Simulation summary

crystal, symmetry, case, functional, remark, result
α-cristobalite SiO2(101) with single silanols (one OH per surface Si) at 4.9 per nm², -, "reaction O-Ta(NMe2)4* + O3 → O-Ta(NMe2)3(NMeCH2-OOOH)* (oxidant's insertion; following O-H* + Ta(NMe2)5 → O-Ta(NMe2)4* + HNMe2; the grafted Ta is bonded to one O of the surface), 1.63 nm² simulation cell", ωB97M-V//r2SCAN+rVV10, not checked against measurements; a higher saddle may lie on the way; a spin crossing wasn't calculated; one determinant describes ozone poorly, energy of the transition state above the separated reactants -0.70 eV; reverse barrier relative to an intermediate state 2.21 eV
AbA AbA-stacked bilayer of WSSe (S-W-Se from the bottom) over WSSe (Se-W-S from the bottom), -, "compressed along the stacking direction at 1 GPa, stacking written bottom first, anions in caps", optB86b-vdW, not checked against measurements; sensitive to the choice of valence shells, enthalpy relative to AbA BcB stacking 106.12 meV per unit cell; spacing of the atomic planes bounding the van der Waals gap 3.501 Å
rs-AlN with 4.17 cation% Li and 8.33 cation% Si, -, "relaxed lattice parameters and positions (zero stress), one Al42Si4Li2N48 SQS, no configurational averaging", HSE06 on r2SCAN+rVV10 geometries, not checked against measurements, "E_VBM − E_VBM(wurtzite), aligned at the anions 0.03 eV; CBM offset from the wurtzite phase with alignment at the anions 0.43 eV"
H-terminated Ge(111) (one H per surface Ge atom), -, "recoil ejection of Ge from the surface, single MD trajectory, 11.12 eV outward normal recoil of Ge (4 Ge-Ge surface bonds, depth 2.34 Å below the top atom), cell area 1.25 nm², 0 K", r2SCAN molecular dynamics, -, atomic-sphere magnetic moment of the Ge at t = 80.44 fs 0.08 μB; atomic-sphere magnetic moment of the Ge at t = 98.04 fs 0.46 μB; atomic-sphere magnetic moment of the Ge at t = 117.84 fs 0.61 μB; atomic-sphere magnetic moment of the Ge at t = 144.24 fs 0.68 μB; atomic-sphere magnetic moment of the Ge at t = 177.24 fs 0.71 μB
SrTiO3-based perovskite alloy with 4 Ba on the Sr sublattice and 4 Zr on the Ti sublattice per 8 formula units, -, "1 SQS cell, unstressed, sp. gr. P1, apc ≤ bpc ≤ cpc, monodomain, 0 K, const. strain", r2SCAN+rVV10 with PBEsol's Born charges and ε∞, "this method missed its lab check; the cell is polar, so this may be a frozen ferroelectric's response; omits the quantum motion that keeps real SrTiO3 non-polar", average static dielectric constant 60.8; static dielectric constant ε0 in the a direction 63.2; b-axis static k value 63.2; εc(0) 56.1
reaction MoO2(acac)2* → MoO2(CH3C(O)CC(CH3)O)(acac)* + H* on Mo(110) precovered with 9.1 NH per nm², -, "1.75 nm² cell, acac: acetylacetonate", rev-vdW-DF2, "this method missed its lab check on clean surfaces' barriers; the layer rearranges into a higher form than its reference, and a lower one may exist; the layer has a lower arrangement that the search missed", "intrinsic activation energy of the surface step, from the adsorbed reactant 0.78 eV"
gas-phase Ir(hfac)(CO)2 + HI oxidative addition yielding IrH(hfac)I(CO)2, -, hfac: hexafluoroacetylacetonate, ωB97X-D3(BJ), the path may end in a higher isomer of the product, separation in the product of the iodine and hydrogen atoms whose bond was cleaved 4.30 Å; Mayer bond order of the broken I-H bond in the product 0.14; newly formed Ir–I bond distance in the product 2.70 Å; Mayer bond order of the product's new iridium–iodine bond 0.62; newly formed Ir–H bond distance in the product 1.60 Å; Mayer bond order of the product's new iridium–hydrogen bond 0.78
"amorphous InGaZnO4 bearing OH, reconstructed and then loaded with 5.2 HF per square nanometre", -, "recoil ejection of F from the surface, 6.383 eV primary knock-on atom F, 0.69 Å deeper than the outermost atom, 1 F–Zn bond to the slab, directed along the normal toward vacuum, 1.16 nm² cell, 0 K, one simulation", r2SCAN molecular dynamics, the fragment may still share charge with the slab where its flight was stopped; a learned potential made the glass, atomic-sphere magnetic moment of the F at t = 56.75 fs 0.28 μB; atomic-sphere magnetic moment of the F at t = 67.25 fs 0.34 μB; atomic-sphere magnetic moment of the F at t = 79.25 fs 0.40 μB
3C-SiC, "F-43m, no. 216", "gallium on the carbon site, net charge -1 e", r2SCAN + T-matrix, not checked against measurements; the defect's scattering is probably a little low; a charged defect's resonance can depend on the cell's size, lowest phonon scattering resonance frequency (sharp or broad) from phase-shift analysis 5.1 THz
PtF3 adsorbed on Pt(111), -, -, optB88-vdW//rev-vdW-DF2, the same calculation in rev-vdW-DF2 missed its lab check on binding energies, "ΔG of adsorption at 200 °C and a pressure of 10 Pa, harmonic adsorbate model -2.07 eV; ΔG of adsorption at 300 °C and a pressure of 10 Pa, harmonic adsorbate model -1.78 eV; ΔG of adsorption at 400 °C and a pressure of 10 Pa, harmonic adsorbate model -1.50 eV"
amorphous In-Ga-Zn-O (In:Ga:Zn = 1:2:1), -, "O atom (bonded to 2 In, 1 Ga and 1 Zn; 2.95 Å from the defect) at an O vacancy holding two H (charge +2; as one H on metal and a hydroxyl; the missing O was bonded to 1 In, 1 Ga and 1 Zn; nearest metals Zn at 1.9 Å, Ga at 2.1 Å, In at 2.9 Å, Ga at 3.3 Å and Ga at 3.3 Å)", r2SCAN meta-GGA, such values missed their lab check; a learned potential made the glass, C_Q(¹⁷O) 4.35 MHz; EFG tensor asymmetry 0.31
reaction Ru(dmpd)2* → Ru(CH3C(CH)CHC(CH2)CH3)(dmpd)* + H* on Ru(10-15) precovered with 1.2 dmpd per nm², -, "1.69 nm² cell, dmpd: 2,4-dimethylpentadienyl", harmonic transition-state theory on rev-vdW-DF2, "this method missed its lab check on clean surfaces' barriers; an adsorbed state may be short-lived; may be too fast, as any rise to the separated fragments isn't counted", log10 of the forward rate constant in s⁻¹ at 200 °C 11.0; log10 of the forward rate constant in s⁻¹ at 300 °C 11.4; log10 of the forward rate constant in s⁻¹ at 400 °C 11.6
GaAs(100)-(2×2) terminated by As dimers each carrying one H, -, "etch step *Ga + *AsH + HF(g) + H2O(g) → *Ga-F + *AsH-H + H2O(g) (HF splitting its H-F bond over Ga and AsH, with H2O as the proton's relay), in-plane supercell area: 1.28 nm2", r2SCAN+rVV10, -, ΔE_ZPE for the barrier measured from the adsorbed state -0.10 eV; ZPE correction to the transition-state energy (vs. separated reactants) 0.05 eV; ZPVE correction to the pre-reaction co-adsorption energy of both molecules 0.15 eV; ΔZPE of reaction (separated reactants → separated products) -0.02 eV
Nb on Zr's site in amorphous Cu50Zr50, -, mean over sites, RPBE on r2SCAN geometries, not checked against measurements; a learned potential made the glass; only 1 site gave a value; sites were chosen for an easy hop of the host's atom, E_bind to an adjacent Zr vacancy (> 0 for attraction) -0.32 eV; activation barrier for a jump into an adjacent vacant Zr site 0.51 eV
penetration of atomic sulfur into the silicon-terminated (021) surface of ZrSi2, -, "axes labelled so that c < a < b, coverage 1.6 nm⁻² S, lowest-energy site on the surface to lowest-energy site ≤ 2.58 Å below it", rev-vdW-DF2 + harmonic transition-state theory, not checked against measurements, log10 of the rate coefficient in 1/s at 200 °C -37.7; log10 of the rate coefficient in 1/s at 300 °C -28.9; log10 of the rate coefficient in 1/s at 400 °C -22.7
5-layer MoSe2 with AbA BcB AbA CaC AbA stacking, -, "site order: bottom to top, uppercase = anion", optB86b-vdW, not checked against measurements, lattice parameter fixed to that of the isolated monolayer 3.291 Å; electrostatic potential of the top vacuum region relative to the bottom one 0.0 mV; vertical electric polarisation P_2D (upwards taken as positive) 0.000 pC/m